| Crystal | Space group | System | Functional | Remark | Result | measured |
|---|---|---|---|---|---|---|
| Y3Ir2Pd | No. 65 | neutral Pd-on-Y antisite defect (PdY) (8-fold site), 24-atom cell, chemical potentials of the pure elements | DFT-LDA | doubtful: it includes the strain energy of another functional's geometry | ΔEf 2.14 eV | - |
| Ga2AlAsTe3 | Cm | (010) surface, 6.1 Å film | r2SCAN meta-GGA | - | theoretical Eg 0.17 eV | - |
| orthorhombic perovskite barium titanate | - | Y at the Ba position (YBa), site fraction 1/8 | rev-vdW-DF2 | - | substitution energy E_sub -0.20 eV | - |
| YRu2Ge2 | No. 139 | - | HSE06 hybrid DFT | - | mean density of states in a window of roughly ±0.2 eV centred on EF 0.358 states/eV per atom | - |
| Pd9AgZn2 | No. 123 | neutral Ag-on-Zn antisite defect (AgZn), 48-atom cell, chemical potentials of the pure elements | DFT (PBEsol) | - | ΔEf 1.19 eV | - |
| wurtzite-stannite MgCu2SiS4 | - | Cr at the Si position (CrSi), site fraction 1/4 | HSE06 hybrid DFT | doubtful | theoretical max. energy gap near EF 1.285 eV | undoped MgCu2SiS4 (orthorhombic, Pmn21): band gap 3.2 eV |
| Y2MnZrS6 | R3 | neutral Zr-on-Y antisite (site 2 of 2), 30-atom cell | OFR2 | - | net spin magnetisation per cell 13.98 Bohr magnetons; largest atomic spin magnetic moment 4.339 Bohr magnetons | - |
| CsKCd2Sb2 | No. 12 | - | HSE06 hybrid DFT | - | theoretical Eg 0.83 eV | - |
| Ge3Te4 | No. 166 | Pb at the Ge position (PbGe) (site 1 of 2), site fraction 1/12 | rev-vdW-DF2 | - | mean density of states in a window of roughly ±0.4 eV centred on EF 0.558 states/eV per atom | - |
| Co6Ni7Cu | No. 156 | - | HSE06 hybrid DFT | doubtful: the cell isn't fully relaxed | enthalpy of formation -0.06 eV atom⁻¹ | - |
| Nb2CoSi2 | No. 12 | (010) face, thickness t = 7.3 Å | r2SCAN meta-GGA | - | workfunction 4.54 eV | - |
| Ir2Pt | No. 139 | (100) face, thickness t = 5.5 Å | PET-MAD-S 1.6 (machine-learned potential) | - | surface energy γ 2.63 J m⁻² | - |
| Sc2CoSi2 | C2/m | - | HSE06 hybrid DFT | - | mean density of states in a window of roughly ±0.2 eV centred on EF 0.502 states/eV per atom | - |
| TiSi2-type RuAl2 | - | (100) face, thickness t = 10.6 Å | DFT (PBEsol) | - | workfunction 4.60 eV | - |
| PtPd2Ni4 | R3m | (11-20) surface, 6.6 Å film | r2SCAN meta-GGA | - | mean density of states in a window of roughly ±0.2 eV centred on EF 0.807 states/eV per atom; spin polarization near the Fermi level -58.22 %; largest atomic spin magnetic moment 1.177 Bohr magnetons | - |
| GaAlP2 | No. 11 | - | PET-OMAD-S (machine-learned potential) | - | average volume per atom 20.5 Å³/atom | - |
| Mo2GaC MAX phase | - | (10-10) face, thickness t = 10.5 Å | HSE06 hybrid DFT | - | workfunction 3.92 eV | - |
| LaNiZn | P-62m | - | DFT (PBEsol) | - | average volume per atom 19.0 Å³/atom | - |
| Sc5GeSe5 | No. 2 | neutral interstitial Sc (Sc_{i}), 33-atom cell, chemical potentials of the pure elements | PET-OMAD-S (machine-learned potential) | - | ΔEf -2.06 eV | - |
| RuNbO4 | P-421m | F substituting for O (next to 1 Nb and 2 Ru), 1 in 16 | r2SCAN meta-GGA | - | substitution energy E_sub -0.20 eV | - |
| ScGaMgO4 | No. 160 | Ag at the Mg position (AgMg), site fraction 1/4 | PBE0 | - | theoretical energy gap between occupied and unoccupied states 2.430 eV; net spin magnetisation per cell 1 Bohr magnetons; largest atomic spin magnetic moment 0.479 Bohr magnetons | - |
| CsBC2F8 | No. 11 | (010) face, thickness t = 11.3 Å | HSE06 hybrid DFT | - | ionisation energy 8.52 eV | - |
| HfZrNi4 | F-43m | neutral Ni-on-Zr antisite, 24-atom cell, from the pure elements | MS-B86bl | doubtful: it includes the strain energy of another functional's geometry | ΔEf -0.15 eV | - |
| Y2Cu2Ga | C2/c | (010) surface, 10.8 Å film | DFT (PBEsol) | - | mean density of states in a window of roughly ±0.2 eV centred on EF 0.839 states/eV per atom | - |
| BaAuBiSe3 | P21/m | (100) surface, 8.4 Å film | DFT (PBEsol) | - | mean nearest-neighbour distance 2.702 Å; slab thickness between the outermost nuclei 7.851 Å; closest atom–atom distance 2.523 Å | - |
| zinc oxide (ZnO) | - | Au at the Zn position (AuZn), site fraction 1/18 | r2SCAN meta-GGA | - | unit-cell edge length a 3.241 Å; length of lattice vector c 5.276 Å; average bond length at the dopant site (4 nearest neighbors) 2.245 Å; relative change in mean atomic volume 1.583 % | - |
| Hf4SnC2Bi | No. 187 | neutral O interstitial (O_{i}), 32-site supercell | HISS | - | mean density of states in a window of roughly ±0.4 eV centred on EF 0.289 states/eV per atom | - |
| Mg8Ag2In | No. 44 | Sn at the In position (SnIn), site fraction 1/4 | DFT-LDA | doubtful: it includes the strain energy of another functional's geometry | substitution energy E_sub -0.01 eV | - |
| Ir2Rh | No. 123 | (101) face, thickness t = 10.5 Å | SG4 | doubtful: it includes the strain energy of another functional's geometry | surface energy γ 3.08 J m⁻² | - |
| RhNiCu2Al4 | C2 | Fe substituting for Ni, 1 in 4 | PET-OMat-S (machine-learned potential) | - | substitution energy E_sub 0.53 eV | - |
| delta-tungsten carbide | - | Re at the W position (ReW), site fraction 1/18 | r2SCAN meta-GGA | - | unit-cell edge length a 2.909 Å; length of lattice vector c 2.833 Å; average bond length at the dopant site (6 nearest neighbors) 2.183 Å; relative change in mean atomic volume -0.297 % | - |
| Cs3ReO4 | No. 121 | (100) face, thickness t = 16.8 Å | HSE06 hybrid DFT | - | ionisation energy 3.57 eV | - |